First-principles data

When LaPdSiGe [Amm2] is calculated with optB88-vdW (remark: doubtful: it includes the strain energy of another functional's geometry), the formation energy referenced to the Cmcm phases of LaPdGe2 and LaPdSi2 is 11.19 meV per atom.

When La2Pd2Si3Ge [Amm2] is calculated with rev-vdW-DF2 (remark: doubtful: it includes the strain energy of another functional's geometry), the formation energy referenced to the Cmcm phases of LaPdGe2 and LaPdSi2 is -5.596 meV per atom.